compound	symmetry	theory	atomic volume [Å3/atom]
CuAu-I ordered InGaAs₂	P4̄m2	GGA-PBEsol	25.4